{"formula": "CsBaCrO₄", "sg": "#11", "xc": "r²SCAN+U", "energy above the convex hull [meV atom⁻¹]": 44, "theoretical density [g/cm^3]": 4.32}